Simulation summary

Within r2SCAN with HSE06 band edges, silver in an interstitial position in 3C-GaP (remark: a lower state may be missing) is found to have a highest stable charge of 1 e and a lowest stable charge of -1 e.
Co on Ni's site near Ni on Si's site in NiSi2 (Fm-3m, cubic) was studied in RPBE + defect scattering theory (remark: not checked against measurements; the real crystal may never be dilute in its defects; probably only metastable against splitting into two defects), where its residual resistivity in the dilute limit equals 14.7 μΩ cm per at.%.
Within PBEsol on rescaled r2SCAN geometries, an unsupported nanowire of diameter 1.01 nm with its axis along [0001], made of NbSi2 (P6222, hexagonal) (36 atoms per repeat, as Nb12Si24, 300 K, current along the wire) (remark: not checked against measurements; partly reconstructed from the ideal cut; functionals differ widely on its moments; its moments gain little, and may vanish with more k-points) is found to have a ballistic conductance (Fermi level shifted by -0.2 eV) of 2.85 G₀, a ballistic conductance (Fermi level shifted by -0.1 eV) of 2.50 G₀, a ballistic conductance (Fermi level shifted by +0.1 eV) of 3.68 G₀ and a ballistic conductance (Fermi level shifted by +0.2 eV) of 3.25 G₀.
Within optB88-vdW//rev-vdW-DF2, CH3CH2OH* → CH3CH2O* + H* on Rh(111) precovered with 3.0 CH2CHCH2/nm² (1.01 nm² cell) (remark: the same calculation in rev-vdW-DF2 missed its lab check on clean surfaces' barriers; it binds differently on the clean surface) is found to have an energy of the transition state less that on the clean surface, both relative to the gas of -0.01 eV.
Germanium substituting for silicon next to nitrogen substituting for carbon in 4H-SiC (P63mc, hexagonal) (4H polytype, charge +1, on the Si site with 4 C at 1.89 to 1.90 Å and the C site with 4 Si at 1.88 to 1.90 Å, atom: C with 3 Si at 1.88 to 1.90 Å and 1 Ge at 1.93 Å, 1.9 Å from the defect) was studied in HSE06 ΔSCF on r2SCAN geometries (remark: such values missed their lab check), where its core-level C 1s binding-energy shift (relative to the same site in the perfect crystal) equals 0.59 eV and its core-level C 1s binding-energy shift (relative to the mean over C's sites in the perfect crystal) equals 0.62 eV.
oxygen-deficient Ba-doped rutile TiO2 (1 Ti-site Ba and 1 O vacancy in 16 f.u.) (lowest arrangement found, stress-free, space group P1, the ideal rutile cell's axes a ≤ b) was studied in DFT (LDA) (remark: the same calculation in r2SCAN+rVV10 missed its lab check; the rutile cell is partly reconstructed; the rutile cell can't hold a distortion that may lower it; the cell is polar, so this may be a frozen ferroelectric's response; undoped rutile TiO2 comes out much too soft), where its soft-mode share of the ionic permittivity along c equals 0.17.
the transition state of the gas-phase ligand exchange Mo(CH2CHCH2)Cp(CO)2 + SiH(CH3)3 → MoHCp(CO)2 + Si(CH2CHCH2)(CH3)3 (singlet path) was studied in ωB97X-D3(BJ), where its Si-C distance (forming bond) equals 2.13 Å and its Si-C Mayer bond order (forming bond) equals 0.61.
the aqueous cleavage of the Si-O bond of Si(SiH3)3-OH (a cluster model of silicon) by acid hydrolysis with H3O⁺ (3 further explicit waters, etchant at 1 mol/L, associative path) was studied in PBE0-D3(BJ)/SMD//B3LYP-D4 (remark: this method missed its lab check; no saddle was found, so a constrained structure stands in for it; in ωB97M-V/SMD it lies below a neighboring minimum, so is no barrier from that side; probably too high, as the hydronium must stay beside the bond), where its Gibbs energy of the first transition state relative to the separated reactants (Si-O forms, 25 °C) equals 78.4 kJ/mol.